DFT results

hcp Mg in P63/mmc by RPBE + Boltzmann transport => ρa(373 K), phonon-limited 5.56 μΩ·cm, ρph along the c axis at 373 K 4.66 μΩ·cm, average electrical resistivity over crystal directions at 373 K, phonon scattering only 5.22 μΩ·cm
Ta3B2 in P4/mbm by RPBE + Boltzmann transport (remark: the same calculation in r2SCAN missed its lab check) => ρa(373 K), phonon-limited 15.9 μΩ·cm, ρph along the c axis at 373 K 9.39 μΩ·cm, average electrical resistivity over crystal directions at 373 K, phonon scattering only 12.9 μΩ·cm
α-ThSi2-type LaSi2 in I41/amd by PBEsol + Boltzmann transport (remark: the same calculation in r2SCAN missed its lab check) => ρa(373 K), phonon-limited 26.8 μΩ·cm, ρph along the c axis at 373 K 24.9 μΩ·cm, average electrical resistivity over crystal directions at 373 K, phonon scattering only 26.1 μΩ·cm
Al6Re in Cmcm, no. 63 by r2SCAN + SOC + Boltzmann transport (remark: the same calculation in r2SCAN missed its lab check) => ρa(373 K), phonon-limited 103 μΩ·cm, b-axis phonon-limited resistivity at 373 K 55.0 μΩ·cm, ρph along the c axis at 373 K 59.2 μΩ·cm, average electrical resistivity over crystal directions at 373 K, phonon scattering only 67.0 μΩ·cm
CaCu5-type YCu5 in P6/mmm by RPBE + Boltzmann transport (remark: the same calculation in r2SCAN missed its lab check) => ρa(373 K), phonon-limited 17.9 μΩ·cm, ρph along the c axis at 373 K 7.81 μΩ·cm, average electrical resistivity over crystal directions at 373 K, phonon scattering only 12.5 μΩ·cm
CrB-type ZrSi by r2SCAN + Boltzmann transport (remark: this method missed its lab check) => ρa(373 K), phonon-limited 19.2 μΩ·cm, b-axis phonon-limited resistivity at 373 K 18.5 μΩ·cm, ρph along the c axis at 373 K 14.5 μΩ·cm, average electrical resistivity over crystal directions at 373 K, phonon scattering only 17.1 μΩ·cm
Ta3Be2 in P4/mbm, no. 127 by PBEsol + Boltzmann transport (remark: the same calculation in r2SCAN missed its lab check; the phonons aren't converged; the mean free path is too short for Boltzmann transport to be reliable) => ρa(373 K), phonon-limited 52.1 μΩ·cm, ρph along the c axis at 373 K 29.6 μΩ·cm, average electrical resistivity over crystal directions at 373 K, phonon scattering only 41.5 μΩ·cm
Zr4Al3 in P6/mmm, no. 191 by RPBE + Boltzmann transport (remark: the same calculation in r2SCAN missed its lab check) => ρa(373 K), phonon-limited 44.3 μΩ·cm, ρph along the c axis at 373 K 21.4 μΩ·cm, average electrical resistivity over crystal directions at 373 K, phonon scattering only 32.7 μΩ·cm
LaNi2Si in R-3m, no. 166 by PBEsol + Boltzmann transport (remark: the same calculation in r2SCAN missed its lab check) => ρa(373 K), phonon-limited 18.1 μΩ·cm, ρph along the c axis at 373 K 59.6 μΩ·cm, average electrical resistivity over crystal directions at 373 K, phonon scattering only 23.6 μΩ·cm
YNi4B in P6/mmm, no. 191 by r2SCAN + Boltzmann transport (remark: this method missed its lab check) => ρa(373 K), phonon-limited 37.0 μΩ·cm, ρph along the c axis at 373 K 12.9 μΩ·cm, average electrical resistivity over crystal directions at 373 K, phonon scattering only 22.8 μΩ·cm
Ta2Si in I4/mcm, no. 140 by r2SCAN + Boltzmann transport (remark: this method missed its lab check) => ρa(373 K), phonon-limited 55.4 μΩ·cm, ρph along the c axis at 373 K 35.9 μΩ·cm, average electrical resistivity over crystal directions at 373 K, phonon scattering only 46.9 μΩ·cm
FeB-type HfSi by r2SCAN + Boltzmann transport (remark: this method missed its lab check) => ρa(373 K), phonon-limited 24.1 μΩ·cm, b-axis phonon-limited resistivity at 373 K 22.2 μΩ·cm, ρph along the c axis at 373 K 24.0 μΩ·cm, average electrical resistivity over crystal directions at 373 K, phonon scattering only 23.4 μΩ·cm